Computed values

DFT-r2SCAN gives a (10-10) slab of AgZnScF6 (silver zinc scandium fluoride) (P-31c, #163) (half a layer of Ag2F4 termination above ZnSc, from the bulk band edges) an EA of 3.50 eV.
DFT-HSE06 gives the (110) surface of Y7ScO12 (C2/c) (ending in YO3 over Y2O3, from the bulk band edges) an EA of 0.19 eV.